MoVTe4 (P-6m2), -1.5% biaxial strain in the (0001) plane | rev-vdW-DF2 | magnetic moment per atom 0.15 μ_B/atom
Sr4ScNbO8 (#12), -0.5% [010] uniaxial strain | PBE | unit-cell parameter a 13.42 Å | b-axis length 4.027 Å | lattice parameter c 8.124 Å | ρ_calc 4.893 g/cm^3 | mean nearest-neighbour distance 2.146 Å | shortest bond length from Sr to its first coordination sphere 2.401 Å
Na2TaO3 (C2/m) | optB86b-vdW | directional harmonic mean hole mass ⟨1/mh*⟩⁻¹ 1.625 m0
Ta2VO6 (P42/mnm), spins ferromagnetic | PBEsol | max. atomic spin moment ms 2.163 μ_B
HfN (P63/mmc), -0.5% biaxial strain in the (0001) plane | PBEsol | calculated VBM–CBM gap 0.00 eV [lab value: unstrained HfN (Fm-3m): band gap = 0 eV (a metal, no gap)]
quartz-type BPO4 (P3121) | PBEsol | unit-cell parameter a 4.493 Å | lattice parameter c 9.972 Å | ρ_calc 3.022 g/cm^3 | mean nearest-neighbour distance 1.476 Å | shortest bond length from B to its first coordination sphere 1.463 Å | maximum distance from B to its first-shell neighbors 1.468 Å [lab value: a = 4.47, c = 9.93 Å (low-quartz, prepared under high pressure), density = 3.05 g/cm³ (quartz type, sink-float)]
InGa2AlAs4 (#6), +2.4% [010] uniaxial strain | SCAN | calculated smallest valence-to-conduction band gap at the same k-point 0.704 eV
BaB2ZrO6 (#148) | PBEsol | enthalpy of formation -2.99 eV/atom
ZrSnSe4, isolated sheet | optB88-vdW | DOS near EF (about ±0.2 eV) 0.232 states/eV per atom
TaW4C5 (#187) | PBEsol | unit-cell parameter a 2.922 Å | lattice parameter c 14.20 Å | ρ_calc 15.44 g/cm^3 | mean nearest-neighbour distance 2.190 Å | shortest bond length from W to its first coordination sphere 2.169 Å | maximum distance from W to its first-shell neighbors 2.210 Å
tetragonal K2SnCl6, -3% [001] uniaxial strain | PBE (remark: doubtful) | directional harmonic mean hole mass ⟨1/mh*⟩⁻¹ 1.743 m0
AuInSeTe (#156), 2 GPa | PBEsol | volume per atom 29.2 A^3/atom
Zn2SeTe (R3m) | WC | electron band mass 0.08 m0
PdPt3Ge2Si2 (Pm) | r²SCAN | volume per atom 15.7 A^3/atom
MgLaLuO4 (I4mm), at 4.5 GPa | PBEsol | unit-cell parameter a 3.769 Å | lattice parameter c 11.88 Å | ρ_calc 7.912 g/cm^3 | mean nearest-neighbour distance 2.033 Å | shortest bond length from O to its first coordination sphere 1.885 Å | maximum distance from O to its first-shell neighbors 2.248 Å
rock-salt MgSe (Fm-3m) | PBEsol | volume per atom 20.2 A^3/atom
Zr4S2SeTe5 (Pm) | HSE06 (remark: doubtful: the step to a band edge, which was taken from another method's bands, may not hold here) | calculated VBM–CBM gap 0.44 eV
Y2Si3P4O3 (#113) | SevenNet-0 (machine-learned potential) | G_VRH 27.97 GPa | Young's modulus (Voigt–Reuss–Hill average) 75.19 GPa | elastic constant C11 121.5 GPa | elastic constant C12 65.94 GPa | elastic constant C13 59.68 GPa | elastic constant C33 111.8 GPa
CuSc2PbO6 (#187) | LDA | calculated VBM–CBM gap 0.00 eV
Ba3O2Se (#139) | RPBE+D3 (remark: doubtful: it includes the strain energy of another functional's geometry) | enthalpy of formation -2.07 eV/atom
In3GaSe3S (P3m1), +1.5% biaxial strain in the (0001) plane | PBE+D3(BJ) (remark: doubtful: the gap is so narrow that the bands may be inverted) | directional harmonic mean hole mass ⟨1/mh*⟩⁻¹ 0.090 m0
ordered Zr0.5Ti0.5O2 (#115), 4 GPa | PBEsol (remark: doubtful) | directional harmonic mean hole mass ⟨1/mh*⟩⁻¹ 1.171 m0
ilmenite KSbO3, [0001]–[11-20] shear strain: +6.75% | r²SCAN (remark: doubtful) | directional harmonic mean hole mass ⟨1/mh*⟩⁻¹ 3.575 m0
NiCdO4 (Amm2) | LDA | magnetic moment per atom 0.00 μ_B/atom
CuPt-ordered In0.5Ga0.5Sb (#160) | PBE | volume per atom 33.7 A^3/atom
Mg2Cd4ZnSe7 (#160), +1% [0001] uniaxial strain | PBEsol | directional harmonic mean hole mass ⟨1/mh*⟩⁻¹ 0.294 m0 | E(ε) − E(0) 0.466 meV per atom | axial stress under uniaxial loading (tensile positive) 0.637 GPa
TiO2-II (#60), under biaxial strain of +2.4% in the (010) plane, other dimensions fixed | Buckingham (force field) | E(ε) − E(0) 17.56 meV per atom | avg. in-plane stress (+ = tension) 11.07 GPa
fcc Cu | PBEsol | DOS near EF (about ±0.2 eV) 0.296 states/eV per atom | average vF 10.98 10⁵ m/s | G_VRH 58.61 GPa | Young's modulus (Voigt–Reuss–Hill average) 157.2 GPa | elastic constant C11 204.4 GPa | elastic constant C12 144.5 GPa [lab value: shear modulus = 44 GPa (approximate value), Young's modulus = 129.8 GPa (fcc), C11 = 168 GPa (single crystal, 300 K), C12 = 121 GPa (single crystal, 300 K)]
RuPd2Co3Si3 (Amm2) | revTPSS | magnetic moment per atom 0.33 μ_B/atom
Ge3Si7 (Cm), -1% biaxial strain in the (100) plane | Tersoff (force field) | volume per atom 20.5 A^3/atom
In2Al4N3Sb3 (#156), 6 GPa | LDA | DOS near EF (about ±0.4 eV) 0.261 states/eV per atom
MnCdTe2 (#160) | LDA (remark: not the ground state) | magnetic moment per atom 1.25 μ_B/atom